Simulation summary

Crystal & System & Theory & Remark & ΔBE(Zn 2p3/2) vs. the substrate peak [eV] & Initial-state term of ΔE$_B$(Zn 2p3/2) relative to the substrate line [eV] \\
\hline
hydroxylated wurtzite ZnO(0001), with 5.6 bridging OH per nm² & surface Zn atom (bonded to 4 O; 1.2 Å below the adsorbate-free surface's top heavy atom) beside intact adsorbed H2S, coverage 0.92 per nm² & r2SCAN ΔSCF on r2SCAN+rVV10 geometries & its lab check passed, but had no case like this; the slab has an unscreened polarization field; the slab's own field lowers the top's lines by roughly 0.2 eV against the substrate's; at best metastable, as a reacted form is lower; a bond of the surface opens & 0.03 & -0.20 \\